Computed values

[B3LYP-D4/C-PCM with no outer waters] aqueous [VO(O2)(OH)(H2O)3], distorted pentagonal bipyramidal, singlet, ligand bound by 2 O; ligand, in any protonation state: peroxide: V–O bond distance to the ligand = 1.876 Å, V–O distance (terminal oxo) = 1.583 Å, V–OH bond length = 1.898 Å, shortest vanadium–water bond length = 2.146 Å, length of the longest vanadium–water bond = 2.407 Å
[B3LYP-D4/C-PCM with no outer waters] [VO(H2O2)(O2)(H2O)3]⁺(aq), distorted pentagonal bipyramidal, singlet, ligand bound by 2 O and 1 OH, protonated at O and coordinated O; ligand, in any protonation state: peroxide: V–O bond distance to the ligand = 1.836 Å, bond length from V to the ligand's OH = 2.269 Å, V–O distance (terminal oxo) = 1.577 Å, shortest vanadium–water bond length = 2.062 Å, length of the longest vanadium–water bond = 2.222 Å